With r2SCAN, we obtain for Pt4Si [I4/m] a principal component of the electric field gradient at the platinum site of 5.95 ×10²¹ V/m², a ηQ(Pt) of 0.26 and a principal component of the electric field gradient at the silicon site of 1.83 ×10²¹ V/m².